Simulation summary

Formula  System  Functional  Remark  Stored defect energy after relaxation [eV]
InGaZnO4  recoiling O atom, layered, Ga/Zn-ordered structure, axes b < a < c, bonded to 2 Ga and 2 Zn, 182-atom cell at 0 K, kicked about 3° off [010], 33° from pointing at a bonded neighbour, on a line that passes 0.2 Å from the O atom 3.3 Å ahead, one trajectory after a recoil of 17.2 eV  HSE06 on r2SCAN geometries  not checked against measurements  5.93